First-principles data

With rev-vdW-DF2, we obtain for CH3OH adsorbed on Rh(111) precovered with 9.9 CO per nm² (1.01 nm² cell) a shortest bond from adsorbate O to surface Rh of 2.22 Å, a longest C-H bond length within the adsorbate of 1.10 Å, a C-O bond length within the adsorbate of 1.45 Å and a O-H bond length within the adsorbate of 0.98 Å.